DFT results

r²SCAN+rVV10//rev-vdW-DF2 gives a layer of adsorbed NH on Si/Ti-terminated C54-phase TiSi2(131) (lattice parameters a < b < c) (simulation cell of 1.11 nm² in the surface plane) (remark: not checked against measurements) a mean formation energy per adsorbate at 0.9 per nm², against NH3(g) and H2(g) of -1.32 eV, a mean formation energy per adsorbate at 3.6 per nm², against NH3(g) and H2(g) of -1.20 eV, a mean formation energy per adsorbate at 5.4 per nm², against NH3(g) and H2(g) of -1.11 eV, a mean formation energy per adsorbate at 7.2 per nm², against NH3(g) and H2(g) of -0.95 eV and a mean formation energy per adsorbate at 9.0 per nm², against NH3(g) and H2(g) of -0.79 eV. PBE0-D3(BJ)//ωB97X-D3(BJ) gives the gas-phase reaction MoCl5 + SiH(NH2)3 → MoHCl4 + SiCl(NH2)3 (second reactant: a molecular model of a hydride on nitride; surface modeled: silicon nitride) (remark: not checked against measurements) an enthalpy change from reactants to products at 298 K of -59.1 kJ mol⁻¹. B3LYP-D4/C-PCM gives the Si–O bond-breaking reaction of the SiO2 model cluster Si(OSiH3)2F-OSiH3 with HF and H3PO4 in water (with 3 extra water molecules treated explicitly, 1 mol L⁻¹ preassembled etchant, via an associative pathway) (remark: this method missed its lab check) a Gibbs free energy at 25 °C of the upper point relative to the lower point (points taken from the ωB97M-V barrier) of 60.8 kJ mol⁻¹. ωB97X-D3(BJ) predicts that the reactant complex of the gas-phase reaction WCl5 + SiH(NH2)3 → WHCl4 + SiCl(NH2)3 (doublet; second reactant: a molecular model of a hydride on nitride; surface modeled: silicon nitride) has a ΔS with respect to the free reactants at 298 K and 1 bar of -176.0 J/(mol K), a W–N distance for the extra bond between the two reactants of 2.25 Å, a MBO of the extra W–N bond between the two reactants of 0.51, a sum of Hirshfeld charges on the atoms of the first reactant of -0.23 e and a net spin population on the first reactant fragment of 0.98. DD-RSH-CAM + a hydrogenic model with r²SCAN's band mass gives the point defect Au_i in InAs (remark: a lower state may be missing; spin-orbit coupling matters here, and is left out; less sure for a partly filled d or f shell; this method missed its lab check) a donor level (1+/0) above Ev of 0.53 eV and a donor ionization energy (1+/0) of 0.00 eV. r2SCAN predicts that B at the coincidence boundary between Cu (111) and Ru (0001) (substituting on the most open Cu site, one solute atom per 0.72 nm², matched at 13:12 surface cells, rotated by 16.1°, Ru strained by -2.7% and -2.7%) (remark: not checked against measurements; an idealized interface, with no sites tried inside the Ru) has an energy of the segregated solute minus that of the solute on an interstitial site in bulk Cu of -1.28 eV. r2SCAN predicts that interstitial Cu at the Frank partial of interstitial type in Si (Fd-3m) (Burgers vector 1/3⟨111⟩, line along ⟨110⟩, fault plane (111), core structure: 5/7 ring, with every atom fourfold, one defect per 15.4 Å of line) (remark: this method missed its lab check) has a segregation energy to the dislocation with EF at VBM + 0.16 eV, sign chosen so that positive means attraction of 0.60 eV and a segregation energy to the dislocation with EF at VBM + 0.42 eV, sign chosen so that positive means attraction of 0.62 eV. r²SCAN+rVV10 predicts that NEt3 adsorbed on bare α-MoO3(010) (coverage 0.77 per nm², intact) (remark: the gap nearly closes, so it's sensitive to the cell and method) has a substrate deformation energy E_def,sub of 0.10 eV, an adsorbate strain energy (distortion/interaction analysis) of 0.29 eV, an interaction energy of the deformed adsorbate and surface of -1.18 eV and a change in nonlocal dispersion energy on adsorption of -0.33 eV. PBE0-D3(BJ)//ωB97X-D3(BJ) gives the gas-phase ion-pair formation e⁻ + c-C4H6F2 → C4H6F⁺ (SMILES F[C]1CCC1) + F⁻ + e⁻ (parent molecule: 1,1-difluorocyclobutane) (remark: not checked against measurements) a thermochemical reaction threshold ΔE(0 K) of 8.96 eV. LAK on r²SCAN geometries gives Be-doped GaN (P63mc, 1.39% of Ga sites substituted, 6.1×10²⁰ cm⁻³) (neutral dopants in a periodic supercell, undoped r2SCAN lattice parameters, without SOC) (remark: the same calculation in HSE06 missed its lab check) a calculated Δ(EC − EV) of the pristine host with the same density p of jellium-compensated holes of 0.014 eV, an optical band gap widening (undoped host, same hole concentration, jellium background) of 0.184 eV, an optical effective mass m*_opt of the dopant-free host with as many holes and a uniform neutralizing background of 1.49 mₑ and an unscreened plasmon energy of the undoped host at matched hole density in a homogeneous neutralizing background of 0.750 eV. LAK on r²SCAN geometries gives a Zn atom (bonded to 4 O at 1.93 to 2.20 Å) in a-Ga-Zn-O (cation ratio Ga:Zn = 1:1) (no defects, quench #2) (remark: such values missed their lab check; a learned potential made the glass) a ⁶⁷Zn quadrupole coupling C_Q (eQV_zz/h) of 24.2 MHz. PBEsol predicts that the hcp Ru(0001) / 7 atomic planes of Ta-terminated rock-salt TaN(111) / fcc Cu(111) junction (bottom/middle/top, surface cell ratio 12:9:13, ε_max = 1.4%, in-plane rotation of close-packed rows between adjacent crystals 30° (lower interface), 14° (upper interface)) (remark: the same calculation in r2SCAN missed its lab check; an idealized interface; a lower structure may exist) has a work of adhesion (W_adh) of the TaN interlayer to the lower Ru of 6.02 J m-2 and a work of adhesion between the TaN and the upper Cu of 4.25 J m-2.